{"compound": "ErPd3S4", "space_group": "Pm-3n, #223", "method": "DFT (r2SCAN)", "Tc for a Coulomb pseudopotential of 0.10 with 4f moments neglected [K]": 3.1, "Tc for a Coulomb pseudopotential of 0.16 with 4f moments neglected [K]": 1.4}
{"compound": "BaCaMnTe3", "space_group": "Cmcm, #63", "method": "r2SCAN+rVV10 and PBEsol+U", "highest polar longitudinal optical phonon frequency [cm-1]": 224}